Simulation summary

We ran transition-state theory on r2SCAN+rVV10 on MoF6 adsorbed on a full inhibitor layer of trimethoxy(propyl)silane (bound by Si(nPr)(OMe)3 + H* → SiC5H13O2* + CH4O; 2.8 per nm²) on amorphous SiO2 with 4.1 OH per nm² (1.45 nm² cell, gas at 10 Pa) (remark: not checked against measurements; one patch of a glass that a learned potential made; the slab has a lower form; with estimated vibrations) and found that its base-10 logarithm of the equilibrium fractional coverage of the intact adsorbate at 400 °C, without reactions is -9.8.